Simulation summary

Crystal  Space group  Functional  Calculated density [g/cm3]  E_hull (compound itself excluded from the hull) [meV per atom]  Atomisation energy per atom [eV atom⁻¹]
Al7Gd8MnO24  #2  r2SCAN meta-GGA  7.43  15  6.71
Y11RuF36  P1  r2SCAN meta-GGA  5.35  47  5.95